prereaction complex for gas-phase formation of Co(SiH2Cl)Cl3 from CoCl2 and SiH2Cl2 by oxidative addition (OA), multiplicity = 4 / r2SCAN-D4//ωB97X-D3(BJ) (remark: not checked against measurements) / relative enthalpy ΔH at 298 K (isolated reactants taken as zero): -36.5 kJ mol⁻¹
product complex of the gas-phase protolysis Cu(hfac)(cod) + HCl → Cu(cod)Cl + Hhfac, singlet; Hhfac: hexafluoroacetylacetone (enol), cod: 1,5-cyclooctadiene, hfac: hexafluoroacetylacetonate / PBE0-D3(BJ)//ωB97X-D3(BJ) (remark: not checked against measurements) / relative enthalpy ΔH at 298 K (isolated reactants taken as zero): -30.4 kJ mol⁻¹
product complex for the gas-phase protonolysis reaction InHCl2 + H2 → InH2Cl + HCl, in the singlet electronic state / r2SCAN-D4//ωB97X-D3(BJ) (remark: not checked against measurements) / relative enthalpy ΔH at 298 K (isolated reactants taken as zero): 67.6 kJ mol⁻¹
the reactant complex of the gas-phase ligand exchange WBr5 + Al(CH3)3 → W(CH3)Br4 + Al(CH3)2Br, doublet / PW6B95-D3(BJ)//ωB97X-D3(BJ) (remark: not checked against measurements; strong spin-orbit coupling is left out) / relative enthalpy ΔH at 298 K (isolated reactants taken as zero): -38.1 kJ mol⁻¹
gas-phase ligand-exchange intermediate (reactants WO2Cl2 + BBr3, products WO2BrCl + BBr2Cl), spin multiplicity 1, containing both the breaking and the forming bonds / PW6B95-D3(BJ)//ωB97X-D3(BJ) (remark: not checked against measurements) / relative enthalpy ΔH at 298 K (isolated reactants taken as zero): 24.7 kJ mol⁻¹
prereaction complex for gas-phase formation of RhH2(NH2)(PF3)3 from RhH(PF3)3 and NH3 by oxidative addition (OA), in the singlet electronic state / ωB97M-V//ωB97X-D3(BJ) (remark: not checked against measurements) / relative enthalpy ΔH at 298 K (isolated reactants taken as zero): -89.0 kJ mol⁻¹
pre-reaction complex of the gas-phase protolysis IrF6 + CH3C(O)OH → Ir(CH3C(O)O)F5 + HF, multiplicity = 4 / ωB97M-V//ωB97X-D3(BJ) (remark: not checked against measurements; strong spin-orbit coupling is left out) / relative enthalpy ΔH at 298 K (isolated reactants taken as zero): -5.0 kJ mol⁻¹
the reactant complex of the gas-phase oxidative addition RhCl3 + Si2H6 → Rh(SiH3)2Cl3, singlet / PW6B95-D3(BJ)//ωB97X-D3(BJ) (remark: not checked against measurements; a ground state's spin is unsure) / relative enthalpy ΔH at 298 K (isolated reactants taken as zero): -82.9 kJ mol⁻¹
product complex of the gas-phase reaction Ru(C2H5)Cp(CO)2 + Si(OH)3(Si(OH)3) → Ru(Si(OH)3)(C2H5)(CO)2 + Si(OH)3(cyclo[CHCHCHCHCH]), singlet; second reactant: a molecular model of an oxygen vacancy, which is an Si-Si bond; surface modeled: silica / PW6B95-D3(BJ)//ωB97X-D3(BJ) (remark: not checked against measurements) / relative enthalpy ΔH at 298 K (isolated reactants taken as zero): -18.2 kJ mol⁻¹
product complex of the vapor-phase ligand redistribution InF3 + BCl3 → InClF2 + BCl2F, in the singlet electronic state / PBE0-D3(BJ)//ωB97X-D3(BJ) (remark: not checked against measurements) / relative enthalpy ΔH at 298 K (isolated reactants taken as zero): -188.9 kJ mol⁻¹
the reactant complex of the gas-phase protolysis WOCl4 + PH3 → WO(PH2)Cl3 + HCl, singlet / PW6B95-D3(BJ)//ωB97X-D3(BJ) (remark: not checked against measurements) / relative enthalpy ΔH at 298 K (isolated reactants taken as zero): -43.1 kJ mol⁻¹
the reactant complex of the gas-phase ligand exchange ScCp2Cl + AlH3 → ScHCpCl + AlH2Cp, singlet / PBE0-D3(BJ)//ωB97X-D3(BJ) (remark: not checked against measurements) / relative enthalpy ΔH at 298 K (isolated reactants taken as zero): -162.3 kJ mol⁻¹
entrance-channel complex of the gas-phase WH3Cl2 + AlH3 → WH4Cl + AlH2Cl exchange reaction, doublet spin state / PBE0-D3(BJ)//ωB97X-D3(BJ) (remark: not checked against measurements; strong spin-orbit coupling is left out) / relative enthalpy ΔH at 298 K (isolated reactants taken as zero): -149.8 kJ mol⁻¹
product complex of the vapor-phase ligand redistribution In(CH3)3 + TiCl4 → In(CH3)2Cl + Ti(CH3)Cl3, in the singlet electronic state / ωB97M-V//ωB97X-D3(BJ) (remark: not checked against measurements) / relative enthalpy ΔH at 298 K (isolated reactants taken as zero): -77.1 kJ mol⁻¹